Relaxed structures from a DFT study of the etch step (*Si)2(*SiCl)Si• + Cl2(g) → (*Si)2(*SiCl)SiCl + Cl(g) (the dangling bond taking Cl from Cl2) on Si(100)-(2×1), with one Cl on each dimer atom

They can include metastable forms, forms that only their symmetry keeps from distorting, and reference structures, such as a clean host or a free molecule. Many lattices were held, and may come from another functional. Learned potentials proposed many of the starting structures, and made any amorphous part.

A slab (9 Cl, 16 H and 56 Si atoms, net moment 1 μB), relaxed in r2SCAN+rVV10 with the first 32 atoms held:
81
Lattice="10.8715 0 0 0 10.8715 0 0 0 27.5" pbc="T T F"
H 0.805 0.805 6.004
H 6.24 0.804 6
H 1.913 1.913 6.004
H 7.35 1.914 6
H 3.523 3.523 6.004
H 8.958 3.522 6
H 4.63 4.63 6.004
H 10.068 4.632 6
H 0.804 6.24 6
H 6.241 6.241 6.004
H 1.914 7.35 6
H 7.348 7.348 6.004
H 3.522 8.958 6
H 8.959 8.959 6.004
H 4.632 10.068 6
H 10.066 10.066 6.004
Si 0 0 6.927
Si 5.436 0 6.927
Si 2.718 2.718 6.927
Si 8.154 2.718 6.927
Si 0 5.436 6.927
Si 5.436 5.436 6.927
Si 2.718 8.154 6.927
Si 8.154 8.154 6.927
Si 4.077 1.359 8.286
Si 9.513 1.359 8.286
Si 1.359 4.077 8.286
Si 6.795 4.077 8.286
Si 4.077 6.795 8.286
Si 9.513 6.795 8.286
Si 1.359 9.513 8.286
Si 6.795 9.513 8.286
Si 8.13 0.023 9.642
Si 5.454 2.699 9.642
Si 10.851 2.739 9.64
Si 8.179 5.413 9.638
Si 2.695 5.458 9.642
Si 0.019 8.134 9.642
Si 5.415 8.175 9.64
Si 2.74 10.848 9.638
Si 1.357 1.354 10.915
Si 4.073 4.077 10.922
Si 6.801 6.796 10.913
Si 9.509 9.513 10.922
Si 6.791 1.36 11.074
Si 9.516 4.079 11.073
Si 1.356 6.797 11.074
Si 4.074 9.51 11.072
Si 10.869 0.001 12.24
Si 2.71 2.717 12.237
Si 5.438 5.44 12.232
Si 8.149 8.155 12.243
Si 5.427 0.001 12.466
Si 8.152 2.725 12.463
Si -0.001 5.441 12.474
Si 2.711 8.156 12.471
Si 9.576 1.305 13.713
Si 4.003 1.423 13.714
Si 1.424 4.015 13.719
Si 6.73 4.148 13.71
Si 4.14 6.729 13.708
Si 9.442 6.861 13.728
Si 6.845 9.447 13.717
Si 1.291 9.583 13.728
Si 2.207 0.512 14.935
Si 0.497 2.224 14.931
Si 4.935 3.219 14.914
Si 3.246 4.913 14.873
Si 7.642 5.941 14.933
Si 5.927 7.647 14.929
Si 10.342 8.683 14.92
Si 8.634 10.389 14.913
Cl 8.137 0.006 16.849
Cl 5.487 2.671 16.827
Cl 2.699 0.017 16.872
Cl 0.006 2.738 16.863
Cl 8.139 5.446 16.869
Cl 5.389 8.1 16.865
Cl 10.74 8.293 16.917
Cl 1.726 6.121 17.741
Cl 3.021 4.693 18.293

A slab (9 Cl, 16 H and 56 Si atoms, net moment 1 μB), relaxed in r2SCAN+rVV10 with the first 32 atoms held:
81
Lattice="10.8715 0 0 0 10.8715 0 0 0 27.5" pbc="T T F"
H 0.805 0.805 6.004
H 6.24 0.804 6
H 1.913 1.913 6.004
H 7.35 1.914 6
H 3.523 3.523 6.004
H 8.958 3.522 6
H 4.63 4.63 6.004
H 10.068 4.632 6
H 0.804 6.24 6
H 6.241 6.241 6.004
H 1.914 7.35 6
H 7.348 7.348 6.004
H 3.522 8.958 6
H 8.959 8.959 6.004
H 4.632 10.068 6
H 10.066 10.066 6.004
Si 0 0 6.927
Si 5.436 0 6.927
Si 2.718 2.718 6.927
Si 8.154 2.718 6.927
Si 0 5.436 6.927
Si 5.436 5.436 6.927
Si 2.718 8.154 6.927
Si 8.154 8.154 6.927
Si 4.077 1.359 8.286
Si 9.513 1.359 8.286
Si 1.359 4.077 8.286
Si 6.795 4.077 8.286
Si 4.077 6.795 8.286
Si 9.513 6.795 8.286
Si 1.359 9.513 8.286
Si 6.795 9.513 8.286
Si 8.13 0.023 9.642
Si 5.454 2.699 9.642
Si 10.851 2.738 9.64
Si 8.179 5.413 9.638
Si 2.695 5.458 9.641
Si 0.019 8.134 9.642
Si 5.416 8.174 9.64
Si 2.741 10.847 9.638
Si 1.359 1.354 10.914
Si 4.074 4.078 10.922
Si 6.801 6.795 10.914
Si 9.509 9.515 10.922
Si 6.792 1.361 11.074
Si 9.516 4.079 11.072
Si 1.357 6.797 11.074
Si 4.076 9.511 11.072
Si 10.869 0.004 12.24
Si 2.713 2.716 12.235
Si 5.437 5.44 12.234
Si 8.15 8.155 12.242
Si 5.429 0.001 12.467
Si 8.153 2.725 12.465
Si 0 5.439 12.471
Si 2.714 8.155 12.47
Si 9.578 1.306 13.717
Si 4.005 1.423 13.715
Si 1.427 4.014 13.713
Si 6.729 4.148 13.712
Si 4.14 6.728 13.711
Si 9.444 6.861 13.725
Si 6.848 9.448 13.719
Si 1.292 9.583 13.723
Si 2.209 0.509 14.933
Si 0.504 2.226 14.932
Si 4.934 3.22 14.917
Si 3.243 4.912 14.878
Si 7.644 5.941 14.931
Si 5.929 7.647 14.931
Si 10.346 8.68 14.918
Si 8.639 10.388 14.916
Cl 5.49 2.667 16.827
Cl 2.704 0.004 16.866
Cl 8.153 0.003 16.855
Cl 0.039 2.754 16.868
Cl 8.144 5.445 16.866
Cl 5.404 8.102 16.869
Cl 10.752 8.277 16.911
Cl 1.896 6.244 17.774
Cl 3.254 4.869 18.31

A slab (9 Cl, 16 H and 56 Si atoms, net moment 1 μB), relaxed in r2SCAN+rVV10 with the first 32 atoms held:
81
Lattice="10.8715 0 0 0 10.8715 0 0 0 27.5" pbc="T T F"
H 0.805 0.805 6.004
H 6.24 0.804 6
H 1.913 1.913 6.004
H 7.35 1.914 6
H 3.523 3.523 6.004
H 8.958 3.522 6
H 4.63 4.63 6.004
H 10.068 4.632 6
H 0.804 6.24 6
H 6.241 6.241 6.004
H 1.914 7.35 6
H 7.348 7.348 6.004
H 3.522 8.958 6
H 8.959 8.959 6.004
H 4.632 10.068 6
H 10.066 10.066 6.004
Si 0 0 6.927
Si 5.436 0 6.927
Si 2.718 2.718 6.927
Si 8.154 2.718 6.927
Si 0 5.436 6.927
Si 5.436 5.436 6.927
Si 2.718 8.154 6.927
Si 8.154 8.154 6.927
Si 4.077 1.359 8.286
Si 9.513 1.359 8.286
Si 1.359 4.077 8.286
Si 6.795 4.077 8.286
Si 4.077 6.795 8.286
Si 9.513 6.795 8.286
Si 1.359 9.513 8.286
Si 6.795 9.513 8.286
Si 8.135 0.019 9.641
Si 5.454 2.699 9.641
Si 10.85 2.743 9.637
Si 8.179 5.414 9.637
Si 5.41 8.176 9.638
Si 2.74 10.846 9.638
Si 2.691 5.462 9.653
Si 0.027 8.127 9.653
Si 1.358 1.358 10.91
Si 4.076 4.075 10.931
Si 6.794 6.794 10.91
Si 9.511 9.511 10.931
Si 6.795 1.359 11.073
Si 9.536 4.101 11.07
Si 1.359 6.794 11.104
Si 4.052 9.488 11.072
Si 0.004 0.007 12.24
Si 2.712 2.708 12.242
Si 5.444 5.44 12.241
Si 8.143 8.148 12.242
Si 8.171 2.736 12.446
Si 5.418 10.854 12.446
Si 0.006 5.442 12.528
Si 2.71 8.146 12.53
Si 9.58 1.313 13.701
Si 4.01 1.404 13.702
Si 6.749 4.145 13.703
Si 6.839 9.446 13.702
Si 1.455 4.004 13.754
Si 4.149 6.697 13.755
Si 9.439 6.891 13.755
Si 1.262 9.585 13.754
Si 4.98 3.174 14.908
Si 8.608 10.416 14.907
Si 2.212 0.505 14.953
Si 0.506 2.21 14.953
Si 3.263 4.89 15.027
Si 7.646 5.943 14.955
Si 5.941 7.649 14.954
Si 10.324 8.701 15.025
Cl 1.352 6.785 15.183
Cl 8.013 0.144 16.778
Cl 5.579 2.577 16.779
Cl 2.736 0.003 16.872
Cl 10.859 2.71 16.875
Cl 8.146 5.427 16.878
Cl 5.439 8.175 16.873
Cl 3.152 5.005 17.081
Cl 10.442 8.59 17.079

A slab (9 Cl, 16 H and 56 Si atoms, net moment 1 μB), relaxed in r2SCAN+rVV10 with the first 32 atoms held:
81
Lattice="10.8715 0 0 0 10.8715 0 0 0 27.5" pbc="T T F"
H 0.805 0.805 6.004
H 6.24 0.804 6
H 1.913 1.913 6.004
H 7.35 1.914 6
H 3.523 3.523 6.004
H 8.958 3.522 6
H 4.63 4.63 6.004
H 10.068 4.632 6
H 0.804 6.24 6
H 6.241 6.241 6.004
H 1.914 7.35 6
H 7.348 7.348 6.004
H 3.522 8.958 6
H 8.959 8.959 6.004
H 4.632 10.068 6
H 10.066 10.066 6.004
Si 0 0 6.927
Si 5.436 0 6.927
Si 2.718 2.718 6.927
Si 8.154 2.718 6.927
Si 0 5.436 6.927
Si 5.436 5.436 6.927
Si 2.718 8.154 6.927
Si 8.154 8.154 6.927
Si 4.077 1.359 8.286
Si 9.513 1.359 8.286
Si 1.359 4.077 8.286
Si 6.795 4.077 8.286
Si 4.077 6.795 8.286
Si 9.513 6.795 8.286
Si 1.359 9.513 8.286
Si 6.795 9.513 8.286
Si 8.13 0.023 9.641
Si 5.455 2.698 9.642
Si 10.85 2.739 9.639
Si 8.179 5.413 9.639
Si 2.695 5.458 9.641
Si 0.019 8.133 9.641
Si 5.415 8.175 9.639
Si 2.741 10.848 9.639
Si 1.358 1.356 10.914
Si 4.073 4.077 10.92
Si 6.799 6.796 10.914
Si 9.509 9.513 10.92
Si 6.793 1.36 11.075
Si 9.513 4.074 11.074
Si 1.356 6.796 11.072
Si 4.08 9.513 11.073
Si 10.869 0.001 12.236
Si 2.711 2.718 12.237
Si 5.437 5.438 12.232
Si 8.148 8.156 12.24
Si 5.434 0.001 12.473
Si 8.152 2.718 12.47
Si 10.87 5.437 12.468
Si 2.716 8.156 12.463
Si 9.576 1.292 13.719
Si 4.003 1.424 13.716
Si 1.421 4.014 13.718
Si 6.73 4.148 13.714
Si 4.14 6.731 13.707
Si 9.443 6.86 13.715
Si 6.857 9.449 13.727
Si 1.294 9.581 13.714
Si 2.207 0.507 14.931
Si 0.498 2.218 14.927
Si 4.922 3.232 14.91
Si 3.229 4.929 14.887
Si 7.647 5.943 14.93
Si 5.929 7.646 14.927
Si 10.371 8.654 14.921
Si 8.662 10.364 14.933
Cl 5.466 2.692 16.839
Cl 0.015 8.143 16.85
Cl 2.701 0.021 16.87
Cl 0.007 2.733 16.859
Cl 8.139 5.449 16.867
Cl 5.39 8.099 16.863
Cl 8.179 10.849 16.875
Cl 3.218 4.284 18.219
Cl 1.701 5.438 18.816

A slab (9 Cl, 16 H and 56 Si atoms, net moment 1 μB), relaxed in r2SCAN+rVV10 with the first 32 atoms held:
81
Lattice="10.8715 0 0 0 10.8715 0 0 0 27.5" pbc="T T F"
H 0.805 0.805 6.004
H 6.24 0.804 6
H 1.913 1.913 6.004
H 7.35 1.914 6
H 3.523 3.523 6.004
H 8.958 3.522 6
H 4.63 4.63 6.004
H 10.068 4.632 6
H 0.804 6.24 6
H 6.241 6.241 6.004
H 1.914 7.35 6
H 7.348 7.348 6.004
H 3.522 8.958 6
H 8.959 8.959 6.004
H 4.632 10.068 6
H 10.066 10.066 6.004
Si 0 0 6.927
Si 5.436 0 6.927
Si 2.718 2.718 6.927
Si 8.154 2.718 6.927
Si 0 5.436 6.927
Si 5.436 5.436 6.927
Si 2.718 8.154 6.927
Si 8.154 8.154 6.927
Si 4.077 1.359 8.286
Si 9.513 1.359 8.286
Si 1.359 4.077 8.286
Si 6.795 4.077 8.286
Si 4.077 6.795 8.286
Si 9.513 6.795 8.286
Si 1.359 9.513 8.286
Si 6.795 9.513 8.286
Si 8.131 0.022 9.641
Si 5.456 2.697 9.641
Si 10.851 2.739 9.639
Si 8.179 5.413 9.64
Si 2.695 5.458 9.64
Si 0.019 8.133 9.641
Si 5.415 8.175 9.639
Si 2.741 10.848 9.64
Si 1.357 1.355 10.915
Si 4.074 4.077 10.919
Si 6.799 6.797 10.914
Si 9.51 9.513 10.921
Si 6.793 1.359 11.074
Si 9.515 4.075 11.074
Si 1.358 6.796 11.072
Si 4.08 9.512 11.073
Si 10.87 0.001 12.238
Si 2.713 2.718 12.236
Si 5.437 5.438 12.231
Si 8.149 8.156 12.242
Si 5.436 0 12.472
Si 8.154 2.717 12.468
Si 0 5.438 12.468
Si 2.717 8.155 12.465
Si 9.577 1.294 13.72
Si 4.005 1.422 13.714
Si 1.423 4.013 13.718
Si 6.733 4.147 13.71
Si 4.143 6.731 13.709
Si 9.446 6.86 13.716
Si 6.859 9.449 13.729
Si 1.295 9.581 13.715
Si 2.209 0.507 14.93
Si 0.501 2.218 14.929
Si 4.929 3.228 14.907
Si 3.235 4.924 14.885
Si 7.65 5.94 14.927
Si 5.934 7.645 14.929
Si 10.371 8.656 14.922
Si 8.662 10.367 14.933
Cl 5.477 2.686 16.835
Cl 2.705 0.021 16.867
Cl 0.017 2.734 16.862
Cl 8.14 5.433 16.862
Cl 0.011 8.143 16.851
Cl 5.401 8.092 16.868
Cl 8.179 10.858 16.873
Cl 3.234 4.281 18.188
Cl 1.715 5.453 18.746
